DFT results

We ran r2SCAN+rVV10 on Bi₂OS₂ (001) on top of CaGa₂As₂ (10-14) and found that its work per unit area to separate the interface into two free surfaces is 0.707 J m⁻², its shortest interatomic distance across the interface is 2.57 angstrom and its dipole potential step across the interface is 0.684 eV.

When Ge₂Sb₂Te₅ (0001) on top of MgAl₂Se₄ (0001) is calculated with r2SCAN+rVV10, the work per unit area to separate the interface into two free surfaces is 0.201 J m⁻², the shortest interatomic distance across the interface is 3.75 angstrom and the dipole potential step across the interface is 0.143 eV.

When TmTl (110) on top of hexagonal La (0001) is calculated with r2SCAN+rVV10, the work per unit area to separate the interface into two free surfaces is 1.77 J m⁻², the shortest interatomic distance across the interface is 3.14 angstrom and the contact potential difference (CPD) is 0.521 eV.

When Ni₂Si (001) on top of SrCaSn (100) is calculated with r2SCAN+rVV10 (remark: this method failed a lab check: work of separation), the work per unit area to separate the interface into two free surfaces is 1.77 J m⁻².

We ran r2SCAN+rVV10 on Mg (0001) on top of Ti (0001), fit 4 and found that its work per unit area to separate the interface into two free surfaces is 2.53 J m⁻², its shortest interatomic distance across the interface is 2.79 angstrom and its contact potential difference (CPD) is -0.862 eV.

We ran r2SCAN+rVV10 on P63/mmc Mg(0001) on C2/m In2Si2O7(110) (remark: this method failed a lab check: work of separation) and found that its work per unit area to separate the interface into two free surfaces is 1.81 J m⁻².

When NiSi₂ (111) on top of CrSb (10-10) is calculated with r2SCAN+rVV10, the work per unit area to separate the interface into two free surfaces is 1.26 J m⁻², the shortest interatomic distance across the interface is 2.26 angstrom and the contact potential difference (CPD) is -0.302 eV.

When V₆Si₅ (011) on top of FePt (100) is calculated with r2SCAN+rVV10, the work per unit area to separate the interface into two free surfaces is 3.40 J m⁻², the shortest interatomic distance across the interface is 2.32 angstrom and the contact potential difference (CPD) is -0.0399 eV.

When AlN (10-10) on top of t-ZrO₂ (001), fit 2 is calculated with r2SCAN+rVV10, the work per unit area to separate the interface into two free surfaces is 2.28 J m⁻², the shortest interatomic distance across the interface is 1.78 angstrom and the dipole potential step across the interface is -0.492 eV.

When Xe (100) on top of SrS (100) is calculated with r2SCAN+rVV10, the work per unit area to separate the interface into two free surfaces is 0.186 J m⁻², the shortest interatomic distance across the interface is 3.67 angstrom and the dipole potential step across the interface is -0.328 eV.

We ran r2SCAN+rVV10 on Fm-3m Ag(100) on I-42d MgSiAs2(110), fit 3 (remark: this method failed a lab check: work of separation) and found that its work per unit area to separate the interface into two free surfaces is 1.20 J m⁻².

We ran r2SCAN+rVV10 on Fe (110) on top of FeRh (110) and found that its work per unit area to separate the interface into two free surfaces is 5.40 J m⁻², its shortest interatomic distance across the interface is 2.48 angstrom and its contact potential difference (CPD) is -0.251 eV.

We ran r2SCAN+rVV10 on DyH₂ (111) on top of CoGa₃ (100) and found that its work per unit area to separate the interface into two free surfaces is 1.80 J m⁻², its shortest interatomic distance across the interface is 2.63 angstrom and its contact potential difference (CPD) is -1.69 eV.

When PrCd (110) on top of BeF₂ (01-11), fit 2 is calculated with r2SCAN+rVV10 (remark: this method failed a lab check: work of separation), the work per unit area to separate the interface into two free surfaces is 0.852 J m⁻².

We ran r2SCAN+rVV10 on Fm-3m Cu(100) on P-31m CaSb2O6(10-12), fit 2 (remark: this method failed a lab check: work of separation) and found that its work per unit area to separate the interface into two free surfaces is 1.35 J m⁻².

We ran r2SCAN+rVV10 on ScAlN₂ (010) [wurtzite (10-10)] on top of NdN (100) and found that its work per unit area to separate the interface into two free surfaces is 1.33 J m⁻², its shortest interatomic distance across the interface is 2.22 angstrom and its dipole potential step across the interface is -0.651 eV.

We ran r2SCAN+rVV10 on Pmn21 WTe2(001) on Fd-3m ZnRh2O4(111) (remark: this method failed a lab check: work of separation) and found that its work per unit area to separate the interface into two free surfaces is 1.25 J m⁻².

We ran r2SCAN+rVV10 on Ir (111) on top of Li₃P (0001) (remark: this method failed a lab check: work of separation) and found that its work per unit area to separate the interface into two free surfaces is 2.09 J m⁻².

We ran r2SCAN+rVV10 on In₂Si₂O₇ (110) on top of Hf₂N₂S (01-11) and found that its work per unit area to separate the interface into two free surfaces is 1.70 J m⁻², its shortest interatomic distance across the interface is 2.08 angstrom and its dipole potential step across the interface is -0.499 eV.

When hexagonal NbN (10-12) on top of TiC (100), fit 2 is calculated with r2SCAN+rVV10, the work per unit area to separate the interface into two free surfaces is 4.08 J m⁻², the shortest interatomic distance across the interface is 2.07 angstrom and the contact potential difference (CPD) is -0.532 eV.

When PtSe₂ (0001) on top of Rh (100) is calculated with r2SCAN+rVV10, the work per unit area to separate the interface into two free surfaces is 2.12 J m⁻², the shortest interatomic distance across the interface is 2.37 angstrom and the contact potential difference (CPD) is -0.235 eV.

We ran r2SCAN+rVV10 on Ni (111) on top of CuAlS₂ (101) (remark: this method failed a lab check: work of separation) and found that its work per unit area to separate the interface into two free surfaces is 1.68 J m⁻².

When BP (110) on top of BaSiN₂ (010) is calculated with r2SCAN+rVV10, the work per unit area to separate the interface into two free surfaces is 0.697 J m⁻², the shortest interatomic distance across the interface is 3.43 angstrom and the dipole potential step across the interface is 2.99 eV.

When P213 CoSi(100) on I4/mmm Y2BiO2(001) is calculated with r2SCAN+rVV10, the work per unit area to separate the interface into two free surfaces is 2.72 J m⁻², the shortest interatomic distance across the interface is 2.63 angstrom and the contact potential difference (CPD) is 0.506 eV.

When CuAl₂ (110) on top of Y₂SiO₅ (11-1) is calculated with r2SCAN+rVV10 (remark: this method failed a lab check: work of separation), the work per unit area to separate the interface into two free surfaces is 1.34 J m⁻².

When Sn (110) on top of MoP (10-11), fit 2 is calculated with r2SCAN+rVV10, the work per unit area to separate the interface into two free surfaces is 2.52 J m⁻², the shortest interatomic distance across the interface is 2.76 angstrom and the contact potential difference (CPD) is 0.158 eV.

When Fm-3m Ag(110) on Pm-3m Ca3PN(110) is calculated with r2SCAN+rVV10 (remark: this method failed a lab check: work of separation), the work per unit area to separate the interface into two free surfaces is 1.42 J m⁻².

When In (110) on top of HfW₂ (100) is calculated with r2SCAN+rVV10, the work per unit area to separate the interface into two free surfaces is 3.54 J m⁻², the shortest interatomic distance across the interface is 2.87 angstrom and the contact potential difference (CPD) is -0.0720 eV.

When Zr₅Ge₃ (10-10) on top of ScPtSb (110) is calculated with r2SCAN+rVV10 (remark: this method failed a lab check: work of separation), the work per unit area to separate the interface into two free surfaces is 3.00 J m⁻².

When HoTl (100) on top of Cu (100), fit 4 is calculated with r2SCAN+rVV10, the work per unit area to separate the interface into two free surfaces is 2.95 J m⁻², the shortest interatomic distance across the interface is 2.56 angstrom and the contact potential difference (CPD) is -1.08 eV.

We ran r2SCAN+rVV10 on Pnma NdScO3(001) on Amm2 BaTiO3(010) and found that its work per unit area to separate the interface into two free surfaces is 2.78 J m⁻², its shortest interatomic distance across the interface is 2.02 angstrom and its dipole potential step across the interface is -0.0103 eV.

When ScAlN₂ (100) [wurtzite (11-20)] on top of CsCuO (110) is calculated with r2SCAN+rVV10, the work per unit area to separate the interface into two free surfaces is 0.993 J m⁻², the shortest interatomic distance across the interface is 1.86 angstrom and the dipole potential step across the interface is 3.76 eV.